Simulation summary

1. orthorhombic Ca2CoIr2 (Immm, #71), iridium-193 Mössbauer spectra: r²SCAN quadrupole splitting (Ir) 2.71 mm/s, field gradient Vzz (Ir) 17.4 ×10²¹ V/m², field gradient's asymmetry (Ir) 0.25
2. SrMnAsO6 (P312): HSE calculated band gap 0.22 eV
3. cubic PbS(100)/trigonal Ag2BaS2(10-11) heterointerface: r2SCAN+rVV10 with HSE06 band edges (remark: this method missed its lab check) conduction offset (film less substrate) -0.96 eV
4. Sr2CrOsO6 (R-3): r2SCAN+SOC magnetic anisotropy constant 1.79 MJ/m³, magnetic anisotropy energy 0.66 meV per magnetic atom
5. monoclinic Fe5Ni5Cu2 (C2/m, #12): r2SCAN+SOC orbital moments (spins along [0.08 0 1], Cu) 0.006 μB
6. NbMn3Pd12 (P4/mmm): r2SCAN+SOC magnetic anisotropy constant 0.12 MJ/m³, magnetic anisotropy energy 0.062 meV per magnetic atom, magnetic anisotropy field 0.45 T, magnetic hardness parameter 0.57, bound on the energy product 96 kJ/m³
7. CaNi2(O2)(PO4)2 (Fddd): r2SCAN+U site moments (Ni) 1.57 μB
8. orthorhombic Eu3IrO7 (Cmcm, #63), iridium-193 Mössbauer spectra: r²SCAN isomer shift against Ir metal (Ir) 0.05 mm/s, quadrupole splitting (Ir) -3.05 mm/s, field gradient Vzz (Ir) -19.7 ×10²¹ V/m², field gradient's asymmetry (Ir) 0.16
9. orthorhombic RbAuSe (Cmcm, #63): r2SCAN+rVV10 field gradient Vzz (Au) -48.7 ×10²¹ V/m², field gradient's asymmetry (Au) 0.11
10. CsPu2O6 (P-1): r²SCAN cohesive energy 5.44 eV/atom, density 6.84 g/cm³
11. rhombohedral YCu3S3 (R-3, #148): GW (G0W0 from r2SCAN) calculated band gap 2.32 eV [lab value: YCu3S3 (trigonal, P-3): band gap 1.78 eV (conductivity)]
12. Ca2CrMoO6 (P21/c): HSE calculated least direct gap 1.35 eV
13. BaMn2(P2O7)2 (P-1): r2SCAN+SOC orbital moments (spins along [0.14 1 −0.01], Mn) -0.004 μB
14. monoclinic Na2ScTiS4 (P2/m, #10): r²SCAN mean Bader charge (Na) 0.86 e, mean Bader charge (Sc) 1.87 e, mean Bader charge (Ti) 1.75 e, mean Bader charge (S) -1.34 e
15. orthorhombic TiNiIrPt (Pmmm, #47): r²SCAN field gradient Vzz (Pt) 14.4 ×10²¹ V/m², field gradient's asymmetry (Pt) 0.05
16. Rb2OsBr6 (I4/mmm): r2SCAN+rVV10 quadrupole coupling size (Os) 726 MHz, highest NQR line (Os) 363 MHz